Simulation summary

## TiSOCl6 (P-1)
r²SCAN+D3(BJ) results
longest distance from S to its first shell of neighbours: 1.459 Å

## Pb2 S3 (No. 14), at p = 1 GPa
r2SCAN meta-GGA results
longest distance from S to its first shell of neighbours: 3.300 Å
change in volume: -2.207 %